With r2SCAN, we obtain for Ba4PtAu (C2/m, no. 12) a mean distance from the Au site to its 6 nearest neighbours of 3.257 Å.